Relaxed structures from a DFT study of Cd on B's site at the As core of the 90° Shockley partial in BAs (F-43m)

They can include metastable forms and reference structures, such as a clean host or a free molecule. Learned potentials proposed many of the starting structures, and made any amorphous part.

The defect in the dipole's cell (As288B287Cd, charge -1), relaxed in r2SCAN:
576
Lattice="16.5858 -16.6472 0.0114 18.557 16.6472 -0.0169 0 0 13.5337" pbc="T T T"
As 17.331 -14.207 0.022
B 19.242 -13.497 0.023
As 13.284 -11.447 0.014
As 19.153 -11.426 0.017
B 15.235 -10.743 0.017
B 21.071 -10.704 0.014
As 9.278 -8.684 0.013
As 15.197 -8.662 0.015
As 21.039 -8.651 0.011
B 17.153 -7.974 0.015
As 17.166 -5.899 0.018
As 22.988 -5.907 0.011
B 7.255 -5.171 0.008
B 13.258 -5.179 0.009
B 19.124 -5.214 0.018
As 30.657 -3.23 0
As 7.19 -3.079 0.001
As 13.332 -3.092 0.011
As 19.16 -3.138 0.047
B 21.102 -2.473 0.039
B 3.218 -2.429 0.022
B 15.343 -2.42 0.014
As 15.569 -0.345 0.025
B 17.555 0.345 0.007
B 0.994 0.353 0.032
As 17.788 2.418 0.01
As 29.999 2.37 0.011
As 6.492 2.488 0.006
As 12.062 2.551 0.025
B 25.813 2.996 0.024
B 19.777 3.115 0.005
B 31.938 3.123 0.008
B 13.999 3.174 0.01
As 25.842 5.121 0.007
As 14.075 5.224 0.01
As 19.886 5.191 0.005
B 27.836 5.838 -0.002
B 16.019 5.9 0.006
B 21.867 5.88 0.005
As 10.251 7.979 -0.003
As 16.053 7.96 0.006
As 21.902 7.964 0.003
B 12.193 8.636 0.017
B 17.994 8.658 0.001
B 23.873 8.654 0.005
As 12.187 10.674 0.033
As 17.979 10.729 0
As 23.858 10.751 0
B 14.111 11.369 -0.002
B 19.915 11.433 -0.001
As 19.843 13.509 -0.001
B 15.954 14.175 -0.006
B 24.949 -5.276 0.057
As 2.994 -0.338 0.064
B 6.744 0.394 0.077
As 25.072 -3.252 0.231
B 26.978 -2.602 0.161
B 11.602 0.568 0.298
As 27.228 -0.6 0.391
B 9.949 0.564 0.992
As 9.326 2.54 1.526
B 10.277 -5.127 1.648
As 10.299 -3.008 1.59
As 29.507 -0.561 1.55
B 7.364 5.967 1.646
As 14.413 -14.217 1.709
B 16.337 -13.502 1.713
As 16.237 -11.431 1.708
As 22.041 -11.398 1.695
B 12.254 -10.787 1.704
B 18.173 -10.733 1.708
As 12.232 -8.676 1.698
As 18.135 -8.663 1.705
As 23.934 -8.651 1.683
B 8.288 -7.967 1.705
B 14.206 -7.974 1.707
B 20.077 -7.966 1.705
B 25.884 -8.021 1.713
As 25.885 -6.001 1.727
As 14.221 -5.88 1.709
As 20.09 -5.902 1.706
As 8.288 -5.841 1.694
B 16.2 -5.2 1.711
B 22.041 -5.224 1.706
As 22.111 -3.161 1.705
As 4.246 -3.103 1.715
As 16.263 -3.119 1.724
B 29.748 -2.582 1.717
B 6.2 -2.365 1.728
B 12.379 -2.357 1.684
B 18.234 -2.433 1.727
As 18.458 -0.359 1.707
As 24.233 -0.424 1.699
B 20.455 0.333 1.682
B 33.247 0.345 1.687
B 14.691 0.361 1.728
As 14.896 2.436 1.704
As 20.724 2.406 1.696
As 3.642 2.454 1.707
B 28.871 2.974 1.698
B 16.859 3.122 1.702
B 22.752 3.086 1.699
B 5.519 3.194 1.689
B 11.177 3.304 1.685
As 28.826 5.113 1.69
As 16.962 5.194 1.698
As 22.849 5.173 1.694
As 11.204 5.307 1.694
B 24.854 5.829 1.708
B 13.142 5.932 1.699
B 18.924 5.89 1.695
As 13.161 7.968 1.706
As 18.964 7.966 1.694
As 24.874 7.952 1.697
B 15.092 8.653 1.698
B 20.922 8.665 1.692
As 15.078 10.707 1.698
As 20.91 10.747 1.692
B 16.999 11.416 1.693
B 22.864 11.457 1.692
As 16.931 13.484 1.688
B 18.838 14.2 1.689
As 18.628 16.29 1.698
B 27.817 -5.329 1.764
As 27.858 -3.301 1.826
B 24.082 -2.514 1.806
As 12.725 -0.287 1.769
B 3.968 0.376 1.768
As 26.735 2.304 1.763
As 6.035 -0.266 1.867
B 26.197 0.273 1.917
As 9.844 -0.239 3.027
B 8.35 3.276 3.25
B 9.4 -2.3 3.29
As 32.296 -0.385 3.346
B 30.259 0.305 3.313
As 8.332 5.297 3.316
As 17.336 -14.205 3.404
B 19.245 -13.492 3.407
As 13.282 -11.452 3.394
As 19.153 -11.426 3.399
B 15.236 -10.746 3.397
B 21.073 -10.722 3.394
As 9.276 -8.686 3.394
As 15.201 -8.664 3.396
As 21.038 -8.666 3.393
B 11.246 -7.957 3.385
B 17.159 -7.972 3.396
B 22.97 -7.984 3.382
As 17.175 -5.896 3.397
As 22.973 -5.945 3.394
As 11.251 -5.838 3.369
B 24.918 -5.324 3.405
B 13.244 -5.163 3.4
B 19.137 -5.207 3.397
B 7.307 -5.111 3.395
As 30.672 -3.212 3.418
As 13.294 -3.067 3.413
As 19.211 -3.135 3.397
As 7.296 -2.974 3.391
B 21.181 -2.453 3.391
B 3.203 -2.433 3.399
B 15.317 -2.411 3.415
As 21.345 -0.375 3.377
As 2.977 -0.341 3.415
As 15.542 -0.338 3.448
B 17.549 0.35 3.42
B 23.302 0.303 3.353
B 1.003 0.356 3.392
B 11.786 0.392 3.443
As 17.787 2.422 3.397
As 23.705 2.364 3.406
As 29.971 2.379 3.371
As 12.024 2.478 3.372
As 6.47 2.556 3.395
B 13.973 3.138 3.392
B 19.778 3.114 3.389
B 31.929 3.115 3.375
As 25.839 5.124 3.424
As 14.063 5.203 3.389
As 19.888 5.194 3.386
B 27.836 5.834 3.389
B 16.011 5.887 3.388
B 21.872 5.886 3.383
B 10.254 5.959 3.383
As 10.258 7.979 3.398
As 16.049 7.951 3.387
As 21.91 7.976 3.381
B 12.201 8.629 3.406
B 17.989 8.654 3.385
B 23.887 8.674 3.384
As 12.199 10.66 3.426
As 17.976 10.725 3.383
As 23.885 10.785 3.38
B 14.113 11.378 3.4
B 19.91 11.43 3.381
As 19.836 13.503 3.378
B 15.964 14.179 3.384
As 24.931 -3.304 3.454
B 26.839 -2.603 3.511
B 25.81 3.004 3.463
B 6.925 0.561 3.694
As 26.523 -0.598 3.79
B 8.569 0.556 4.403
As 24.23 -0.561 4.937
As 9.188 2.519 4.928
As 10.283 -3.007 5.041
As 29.496 -0.414 5.046
B 33.234 0.344 5.047
B 7.372 5.953 5.033
As 14.398 -14.22 5.087
B 16.329 -13.508 5.094
As 16.233 -11.434 5.091
As 22.039 -11.39 5.093
B 12.28 -10.752 5.085
B 18.17 -10.737 5.091
As 12.249 -8.657 5.077
As 18.132 -8.666 5.089
As 23.938 -8.654 5.07
B 8.286 -7.968 5.086
B 14.218 -7.963 5.085
B 20.073 -7.973 5.086
B 25.878 -7.994 5.094
As 25.878 -5.964 5.106
As 14.232 -5.876 5.085
As 20.084 -5.912 5.088
As 8.287 -5.846 5.083
B 27.815 -5.312 5.125
B 16.213 -5.197 5.088
B 22.03 -5.243 5.084
B 10.269 -5.127 5.065
As 22.081 -3.192 5.087
As 4.226 -3.121 5.083
As 16.294 -3.12 5.09
B 24.026 -2.575 5.094
B 29.678 -2.51 5.087
B 6.159 -2.369 5.081
B 12.323 -2.35 5.122
B 18.285 -2.43 5.088
As 18.49 -0.355 5.097
B 20.473 0.343 5.08
B 3.849 0.371 5.12
As 26.986 2.345 5.148
As 14.878 2.437 5.093
As 20.725 2.416 5.082
As 3.639 2.46 5.089
B 16.85 3.121 5.084
B 22.743 3.103 5.073
B 28.955 3.083 5.088
B 5.523 3.213 5.092
B 11.128 3.17 5.062
As 11.178 5.226 5.067
As 16.959 5.194 5.081
As 22.842 5.188 5.075
As 28.878 5.171 5.077
B 13.123 5.893 5.083
B 18.922 5.889 5.077
B 24.842 5.86 5.09
As 13.153 7.941 5.09
As 18.963 7.964 5.076
As 24.869 7.966 5.079
B 15.09 8.632 5.08
B 20.918 8.666 5.071
As 15.083 10.686 5.079
As 20.905 10.744 5.07
B 17 11.414 5.075
B 22.856 11.445 5.071
As 16.944 13.487 5.072
B 18.852 14.2 5.073
As 18.641 16.292 5.062
As 27.813 -3.279 5.159
As 5.8 -0.287 5.173
As 12.49 -0.261 5.245
B 14.57 0.37 5.151
B 27.542 0.302 5.295
As 8.675 -0.267 6.406
As 11.267 -5.857 6.749
B 9.132 -2.329 6.665
As 21.436 -0.379 6.739
As 32.365 -0.378 6.746
B 23.49 0.315 6.708
B 30.421 0.3 6.714
As 23.745 2.388 6.731
B 8.346 3.255 6.662
As 8.323 5.281 6.719
As 17.332 -14.206 6.789
B 19.243 -13.496 6.79
As 13.287 -11.444 6.781
As 19.155 -11.424 6.784
B 15.239 -10.74 6.784
B 21.071 -10.704 6.78
As 9.28 -8.679 6.779
As 15.202 -8.658 6.78
As 21.042 -8.65 6.778
B 11.253 -7.965 6.766
B 17.16 -7.968 6.781
B 22.979 -7.964 6.764
As 17.175 -5.892 6.781
As 22.989 -5.915 6.776
B 24.936 -5.258 6.792
B 7.255 -5.169 6.774
B 13.257 -5.178 6.775
B 19.139 -5.204 6.78
As 24.967 -3.2 6.782
As 30.666 -3.229 6.756
As 7.189 -3.078 6.769
As 13.329 -3.09 6.774
As 19.216 -3.129 6.781
B 21.194 -2.451 6.778
B 3.22 -2.429 6.79
B 15.336 -2.418 6.773
As 2.995 -0.338 6.832
As 15.57 -0.343 6.793
B 0.995 0.354 6.799
B 6.744 0.393 6.844
B 17.559 0.35 6.777
As 17.785 2.423 6.774
As 30 2.372 6.778
As 6.492 2.487 6.774
As 12.061 2.549 6.794
B 25.822 3.022 6.784
B 19.771 3.119 6.769
B 31.94 3.125 6.774
B 13.998 3.174 6.779
As 25.846 5.138 6.77
As 14.076 5.223 6.779
As 19.884 5.197 6.768
B 27.839 5.846 6.765
B 10.252 5.938 6.753
B 16.019 5.9 6.774
B 21.861 5.901 6.757
As 10.256 7.966 6.762
As 16.054 7.96 6.774
As 21.899 7.977 6.761
B 12.196 8.628 6.78
B 17.994 8.659 6.769
B 23.872 8.66 6.77
As 12.191 10.665 6.796
As 17.981 10.729 6.768
As 23.858 10.755 6.766
B 14.113 11.368 6.761
B 19.916 11.434 6.766
As 19.846 13.509 6.768
B 15.96 14.177 6.755
B 26.918 -2.588 6.867
As 27.23 -0.589 7.133
B 11.601 0.567 7.067
B 9.949 0.563 7.761
As 29.499 -0.564 8.312
As 9.326 2.54 8.295
As 23.933 -8.649 8.449
B 10.278 -5.125 8.415
As 10.3 -3.007 8.357
B 29.731 -2.59 8.449
B 24.083 -2.48 8.44
B 33.241 0.345 8.448
As 20.735 2.419 8.449
B 22.747 3.143 8.407
As 22.844 5.208 8.436
B 7.363 5.967 8.412
As 14.411 -14.217 8.475
B 16.336 -13.502 8.479
As 16.238 -11.43 8.474
As 22.041 -11.398 8.461
B 12.256 -10.784 8.471
B 18.173 -10.732 8.474
As 12.234 -8.673 8.464
As 18.136 -8.661 8.471
B 8.29 -7.961 8.471
B 14.208 -7.972 8.472
B 20.078 -7.963 8.47
B 25.881 -8.015 8.459
As 25.879 -5.99 8.47
As 14.223 -5.878 8.473
As 20.093 -5.898 8.471
As 8.289 -5.837 8.461
B 27.813 -5.333 8.513
B 16.204 -5.197 8.472
B 22.044 -5.216 8.468
As 27.839 -3.309 8.54
As 4.247 -3.102 8.484
As 16.269 -3.116 8.467
As 22.115 -3.149 8.474
B 6.2 -2.365 8.496
B 12.38 -2.356 8.45
B 18.244 -2.429 8.454
As 18.485 -0.355 8.464
As 24.268 -0.384 8.454
As 12.726 -0.286 8.537
B 20.502 0.341 8.453
B 3.968 0.376 8.535
B 14.692 0.362 8.495
As 26.744 2.325 8.517
As 14.897 2.437 8.472
As 3.642 2.454 8.474
B 28.873 2.982 8.463
B 16.859 3.123 8.47
B 5.519 3.194 8.456
B 11.177 3.304 8.455
As 28.829 5.12 8.457
As 16.963 5.195 8.465
As 11.204 5.307 8.463
B 24.855 5.847 8.469
B 13.142 5.932 8.468
B 18.924 5.891 8.462
As 13.161 7.968 8.474
As 18.965 7.966 8.462
As 24.876 7.962 8.461
B 15.092 8.653 8.465
B 20.922 8.666 8.459
As 15.078 10.707 8.464
As 20.911 10.748 8.46
B 16.998 11.416 8.459
B 22.864 11.457 8.46
As 16.929 13.484 8.453
B 18.837 14.199 8.457
As 18.625 16.29 8.462
As 6.035 -0.266 8.635
B 26.234 0.296 8.649
As 9.844 -0.239 9.796
As 24.991 -3.298 10.041
B 8.349 3.279 10.017
B 22.968 -7.974 10.147
As 11.254 -5.835 10.135
B 24.919 -5.308 10.144
As 19.173 -3.129 10.131
B 21.117 -2.455 10.134
B 9.402 -2.3 10.058
As 32.294 -0.387 10.107
B 30.261 0.304 10.081
B 23.341 0.398 10.089
As 29.968 2.378 10.139
As 12.024 2.479 10.141
As 23.673 2.455 10.101
B 31.926 3.113 10.141
As 8.33 5.301 10.083
B 21.874 5.886 10.147
B 10.251 5.97 10.147
As 21.911 7.976 10.149
As 23.886 10.785 10.148
B 19.91 11.428 10.149
As 19.834 13.502 10.146
B 15.949 14.177 10.143
As 17.334 -14.206 10.171
B 19.243 -13.492 10.173
As 13.28 -11.453 10.161
As 19.152 -11.427 10.166
B 15.234 -10.748 10.164
B 21.072 -10.721 10.159
As 9.279 -8.681 10.161
As 15.199 -8.665 10.162
As 21.036 -8.665 10.16
B 11.248 -7.953 10.151
B 17.155 -7.975 10.162
As 17.172 -5.898 10.161
As 22.972 -5.932 10.159
B 13.248 -5.162 10.165
B 19.13 -5.207 10.159
B 7.308 -5.11 10.163
As 30.652 -3.214 10.174
As 13.301 -3.066 10.175
As 7.297 -2.973 10.159
B 26.881 -2.61 10.226
B 3.201 -2.433 10.167
B 15.328 -2.411 10.172
As 21.395 -0.372 10.158
As 2.975 -0.341 10.181
As 15.551 -0.338 10.209
B 17.562 0.348 10.179
B 1 0.355 10.157
B 11.787 0.393 10.211
As 17.795 2.421 10.16
As 6.469 2.558 10.162
B 25.805 3.029 10.208
B 13.974 3.139 10.16
B 19.786 3.114 10.151
As 25.844 5.139 10.184
As 14.063 5.205 10.158
As 19.891 5.194 10.152
B 27.84 5.843 10.156
B 16.011 5.888 10.156
As 10.251 7.995 10.159
As 16.048 7.952 10.155
B 12.196 8.636 10.17
B 17.989 8.653 10.153
B 23.889 8.674 10.152
As 12.191 10.668 10.188
As 17.975 10.725 10.151
B 14.107 11.379 10.162
As 26.68 -0.611 10.452
B 6.925 0.563 10.461
B 8.569 0.557 11.17
As 24.63 0.232 11.681
As 9.188 2.522 11.695
As 12.249 -8.657 11.844
As 23.936 -8.644 11.836
B 10.271 -5.128 11.832
As 10.287 -3.008 11.808
B 6.159 -2.369 11.848
As 29.529 -0.421 11.83
B 20.476 0.337 11.845
B 33.232 0.342 11.814
As 20.727 2.411 11.849
B 16.856 3.118 11.85
B 22.74 3.103 11.837
B 11.127 3.175 11.828
As 11.175 5.234 11.832
As 16.961 5.192 11.848
As 22.843 5.185 11.847
As 28.878 5.17 11.844
B 13.121 5.898 11.849
B 18.925 5.886 11.844
B 7.371 5.96 11.8
As 18.964 7.962 11.843
As 24.87 7.963 11.848
B 15.086 8.635 11.847
B 20.921 8.658 11.842
As 15.077 10.69 11.845
As 20.906 10.74 11.84
B 16.996 11.414 11.842
B 22.857 11.443 11.839
As 16.932 13.487 11.837
B 18.844 14.199 11.838
As 18.639 16.291 11.827
As 14.394 -14.223 11.854
B 16.325 -13.513 11.861
As 16.228 -11.441 11.858
As 22.039 -11.387 11.86
B 12.279 -10.751 11.853
B 18.162 -10.746 11.858
As 18.119 -8.682 11.856
B 8.287 -7.969 11.854
B 14.217 -7.964 11.852
B 20.052 -7.996 11.853
B 25.873 -7.972 11.858
As 14.232 -5.877 11.851
As 20.057 -5.948 11.855
As 25.87 -5.935 11.868
As 8.288 -5.846 11.851
B 21.988 -5.282 11.852
B 27.813 -5.303 11.892
B 16.211 -5.198 11.854
As 21.836 -3.269 11.852
As 27.804 -3.274 11.928
As 4.226 -3.122 11.85
As 16.291 -3.121 11.856
B 29.676 -2.515 11.857
B 12.331 -2.351 11.888
B 18.275 -2.432 11.854
Cd 23.939 -2.101 11.94
As 18.493 -0.358 11.859
As 5.8 -0.287 11.939
B 3.848 0.372 11.887
B 14.575 0.368 11.914
As 26.983 2.33 11.906
As 14.882 2.436 11.859
As 3.639 2.461 11.855
B 28.949 3.083 11.855
B 5.522 3.215 11.859
B 24.844 5.855 11.858
As 13.148 7.947 11.856
As 12.494 -0.262 12.01
B 27.598 0.29 12.05
As 8.675 -0.267 13.172
B 9.133 -2.33 13.431
B 8.346 3.258 13.428
B 11.251 -7.968 13.533
B 22.978 -7.958 13.532
As 11.266 -5.859 13.517
As 21.387 -0.406 13.522
As 32.375 -0.379 13.521
B 23.4 0.259 13.517
B 30.44 0.301 13.494
As 23.716 2.368 13.526
As 8.322 5.285 13.485
B 10.25 5.948 13.52
